Computed values

Cs_{Rb} (10-fold site) in Rb5CoTeO2 (No. 123) (1 out of 20) was studied in GGA-PBEsol, where its net spin magnetic moment per cell equals 8 μB and its largest atomic spin magnetic moment equals 1.646 μB.